DFT results

Calculations on the (110) surface of BaCu3InS4 [Ama2] (ending in 3 S over CuS, from the bulk band edges) with r²SCAN yield an electron affinity of 3.65 eV.